formula & symmetry & method & shear modulus (Hill average) [GPa] & Young's modulus (Hill average) [GPa] & elastic constant C11 [GPa] & elastic constant C12 [GPa] & elastic constant C13 [GPa] & elastic constant C33 [GPa] \\
\hline
Na3In3Ga2N6 & P-6 & SevenNet-l3i5 (machine-learned potential) & 31.18 & 80.51 & 100.8 & 47.35 & 39.14 & 126.8 \\